First-principles data

Within PET-MAD-S 1.6 (machine-learned potential), a neutral B interstitial in CsCl-type MgRh in Pm-3m (32-atom cell, Mg-rich) is found to have a ΔE<sub>f</sub> of 0.21 eV. Within MACE-MPA-0 (machine-learned potential), a neutral O interstitial in HfZrC2 in R-3m (28-atom cell, from the pure elements) is found to have a ΔE<sub>f</sub> of 0.08 eV. The neutral O vacancy (site 4 of 6) in Zr<sub>3</sub>HfO<sub>8</sub> in #38 (24-atom cell, from the pure elements) was studied in GGA-PBEsol, where its ΔE<sub>f</sub> equals 6.02 eV. Within GGA-PBE, the neutral O vacancy (site 2 of 2) in GaInSc<sub>2</sub>O<sub>6</sub> in #146 (40-atom cell, from the pure elements) is found to have a ΔE<sub>f</sub> of 4.27 eV. The neutral Sb vacancy in AlGaPSb in #8 (under -1.5% of biaxial strain in the (10-10) plane (on the ordered crystal's own axes), 36-atom cell, from the pure elements) was studied in SevenNet-l3i5+D3(BJ) (machine-learned potential), where its ΔE<sub>f</sub> equals 1.60 eV. The neutral N vacancy (site 2 of 6) in Al<sub>2</sub>GaIn<sub>3</sub>N<sub>6</sub> in #156 (36-atom cell, from the pure elements) was studied in DFT-LDA (remark: doubtful: it includes the strain energy of another functional's geometry), where its ΔE<sub>f</sub> equals 4.11 eV. Within PET-MAD-S 1.6 (machine-learned potential), a neutral Ga vacancy (site 1 of 3) in InGa3AlSb5 in Imm2 (30-atom cell, from the pure elements) is found to have a ΔE<sub>f</sub> of 2.53 eV. Within GGA-PBEsol, the neutral In vacancy (next to 6 Te) in In<sub>4</sub>Te<sub>3</sub> in #166 (28-atom cell, In-rich) (remark: doubtful) is found to have a ΔE<sub>f</sub> of 0.33 eV.